First-principles data

Crystal, Symmetry, Case, Method, Result
HfCo3, Cmcm, -, DFT-r2SCAN, volume 12.9 Å³/atom
CaLaCoRuO6, P21, "double counting: following, kelvin: 600", PBEsol+DMFT at 600 K, magnetic ions' share of the states at the poorer edge of that gap 37 %